At the r2SCAN level, PdPbF6 [R-3] (+1% biaxial strain in the (0001) plane) (remark: doubtful: two programs disagree under PBEsol) shows a lattice parameter a of 5.362 Å.
In experiments on RuSi (P213), a = 4.7 Å (cubic, T^4) and the density is 8.25 g/cm³ (FeSi type). According to HSE06, FeSi-type RuSi [P213] has a lattice parameter a of 4.684 Å, a volumetric mass density of 8.350 g/cm^3, an average nearest-neighbour interatomic distance of 2.362 Å, a minimum distance from Si to its nearest neighbors of 2.362 Å and a longest Si–neighbour distance in the first coordination sphere of 2.911 Å.